formula  system  functional  remark  result
bare α-Al2O3(0001)  C atom (bonded to 3 H and N; one of 6 alike) of intact adsorbed Al(NMe2)3, coverage 0.73 per nm²  HSE06 ΔSCF on r²SCAN+rVV10 geometries  not checked against measurements; partly dissociated, with a bond stretched by over 18%  C 1s binding energy shift relative to C bonded to 3 H and N in gas-phase Al(NMe2)3 -0.44 eV
bare (0001) β-Si3N4  C atom (in C4H9Si; bonded to 3 H and Si) of reacted SiMe4 (split into C4H9Si (on Si) and 3 × H (on N)), coverage 0.67 per nm²  PBEsol ΔSCF on r²SCAN+rVV10 geometries  not checked against measurements; the surface is metastable, as it has a lower form; other products may be lower  core-level C 1s binding-energy shift (relative to C bonded to 3 H and Si in gaseous SiMe4) 0.12 eV
HfO2(-111) (monoclinic, fluorinated, F coverage 18.3 nm⁻²)  C atom (bonded to 3 H and C; one of 2 alike) of intact adsorbed acetylacetone (enol), coverage 0.76 per nm²  r²SCAN ΔSCF on r²SCAN+rVV10 geometries  not checked against measurements; the surface is metastable, as it has a lower form; a bond of the surface opens  C 1s chemical shift relative to C bonded to 3 H and C in gas-phase Hacac, mean of 2 such atoms 1.29 eV; initial-state part of the C 1s shift (relative to C bonded to 3 H and C in gaseous Hacac, a mean over 2 such atoms) 2.22 eV; final-state (screening) part of the C 1s shift (relative to C bonded to 3 H and C in gaseous Hacac, a mean over 2 such atoms) -0.93 eV